DFT results

HSE06 ΔSCF gives a Si atom (bonded to 2 N at 1.78 to 1.82 Å and 2 C at 1.92 to 1.95 Å; 2.5 Å from the defect's centre; 1.3 Å into the 4H-SiC from the interface at the C face (000-1) of 4H-SiC) at an O vacancy (charge 0; 0.6 Å into the amorphous SiO2 from the interface at the C face (000-1) of 4H-SiC) in a stack of N-incorporated SiO2 on the polar surfaces of 4H-SiC (remark: atoms' shifts narrowly missed their lab check; one small model of the interface; a lower structure may be missing; the frozen core made Si's shifts 12% too large in test molecules) a Si 2p binding energy shift with respect to the same atom without the defect of 0.34 eV.

HSE06 ΔSCF predicts that a Si atom (bonded to 3 Si at 2.35 to 2.36 Å; 0.0 Å from the defect's centre; 0.7 Å into the Si from the interface) at a Si dangling bond (backed by three Si, a centre of the Pb family) (charge -1; 0.7 Å into the Si from the interface) in a stack of SiO2/Si(111) (remark: atoms' shifts narrowly missed their lab check; one small model of the interface; the frozen core made Si's shifts 12% too large in test molecules) has a Si 2p binding energy shift with respect to the same atom without the defect of -1.48 eV.